Zr₂Sc₂Co₃Ga (No. 99), periodic 2/2 multilayer; r2SCAN (remark: doubtful: it includes the strain energy of another functional's geometry); enthalpy of formation: -0.41 eV per atom
ordered Hf₀.₅Ti₀.₅V₂MoN₂ (No. 25), periodic 1/1 multilayer; SG4 (remark: doubtful: it includes the strain energy of another functional's geometry); enthalpy of formation: -0.87 eV per atom
ZrCuSiP (No. 129); PBEsol; enthalpy of formation: -0.82 eV per atom
ScSbIn2O6 (R3), 2 + 2 superlattice; PBEsol; enthalpy of formation: -1.96 eV per atom